## AlN, Ca at the Al position adjacent to B at the Al position (Ca$_\text{Al}$–B$_\text{Al}$), charge 0, Cs symmetry, local vibrational mode: the highest of 2, mainly a stretch of N-B
PBEsol at r2SCAN's lattice results
harmonic frequency ω: 1125 1/cm

## 4H-SiC [P63mc], Ga on Si's site next to Mg on Si's site, 4H polytype, charge 0, Cs symmetry, local vibrational mode: the 3rd highest of 3, mostly of atoms other than the defect's Mg, in a phonon gap
PBEsol at r2SCAN's lattice results
remark: its lab check passed, but had no case like this
harmonic frequency ω: 636 1/cm

## (101) surface of α-cristobalite SiO$_2$ with 4.9 Q³ silanols/nm², band of the bend of OH bonded to Si (mixed with the Si-O stretch of OH bonded to Si; motion of the slab's own bonds; the 2nd highest in wavenumber of 3 such; one mode per cell) at the reacting site before the step Ge-O-H* + Hf(NMe2)4 → Ge-O-Hf(NMe2)3* + HNMe2 (earlier: GeCl4 binds at O-H and loses Cl as HCl, then H2O replaces the grafted group's Cl with OH, releasing HCl (three times)), 1.6 nm² surface cell
r2SCAN+rVV10 results
remark: such values missed their lab check in r2SCAN+rVV10
harmonic frequency ω: 1004 1/cm

## bare Ru(0001) surface, band of the umbrella of CH3 bonded to Al (one mode per cell) at the reacting site after the step AlMe2(OiPr) → AlMe(OiPr)* + Me*, 1.0 nm² surface cell
rev-vdW-DF2 results
remark: such values missed their lab check in r2SCAN+rVV10; the product may have lower forms
harmonic frequency ω: 1153 1/cm

## β-Si3N4(0001) with 6.0 NH2 and 6.0 NH per nm², band of the Si-N stretch of NH2 bonded to Hf and Si (the lower in wavenumber of 2 such; one mode per cell) at the reacting site after the step N-H* + N-Hf(NH2)3* → (N)2Hf(NH2)2* + NH3 (earlier: HfCl4 binds at N-H and loses Cl as HCl, then NH3 replaces the grafted group's Cl with NH2, releasing HCl (three times)), 1.5 nm² cell
PBEsol results
remark: such values missed their lab check in r2SCAN+rVV10; the product may have lower forms
harmonic frequency ω: 753 1/cm

## wurtzite GaN [P63mc], B on Ga's site next to Sc on Ga's site, charge 0, Cs symmetry, local vibrational mode: the highest of 6
RPBE at r2SCAN's lattice results
harmonic frequency ω: 791 1/cm

## otherwise hydrogen-terminated Si(110) surface, band of the Si-H stretch of SiH3 bonded to Ge (one mode per cell) at the reacting site after the step Si2H6(g) → SiH3* + SiH3* (at two bonded surface atoms (bare Si and bare Ge)), 1.3 nm² surface cell
r2SCAN+rVV10 results
remark: the product may have lower forms
harmonic frequency ω: 2248 1/cm
Morse-corrected vibrational frequency: 2171 1/cm
vibrational wavenumber in the harmonic approximation with hydrogen exchanged for deuterium: 1621 1/cm

## bare Cu(100) surface, band of the Mo-O stretch of O bonded to Cu and Mo (one mode per cell) at the reacting site after the step MoO2Cl2 → MoO2Cl* + Cl*, 1.0 nm² surface cell
rev-vdW-DF2 results
remark: such values missed their lab check in r2SCAN+rVV10; the product may have lower forms
harmonic frequency ω: 834 1/cm